Simulation summary

Task: estimate the RPBE//rev-vdW-DF2 result for AlBr₃ on Mo(111) (remark: the same calculation in rev-vdW-DF2 missed its lab check on binding energies; some starts fell apart, so it may be short-lived).
Answer: harmonic ΔG_ads at 200 °C, 10 Pa -1.74 eV, harmonic ΔG_ads at 300 °C, 10 Pa -1.48 eV and harmonic ΔG_ads at 400 °C, 10 Pa -1.22 eV